TASK predicts that S_C with added H near the interface of SiO2 on the 4H polytype of SiC, (11-20) face (4H-SiC side, 2.2 Å from interface no. 1) (remark: one site in one model; one charge is only metastable; includes a wider rearrangement of the stack; the same calculation in HSE06 missed its lab check) has a +2/+1 CTL referenced to the 4H-SiC VBM of -0.23 eV.